DFT results

Q: What does r2SCAN+rVV10 give for the reaction Si-OH + HBr → Si-Br + H2O of one molecule with one Si-OH bond in amorphous SiO2 network averaging 1/6 OH group per Si atom (model stoichiometry Si36O75H6) (at one 1.61 Å bond picked as typical, with the attacked Si bonded to 4 O, and the leaving O to 1 H and 1 Si at an angle of 120° to the bond, in the product) (remark: the glass is a bond-switching model)?
A: The d(Si–Br) between the attacked atom and the Br from the molecule is 2.17 Å.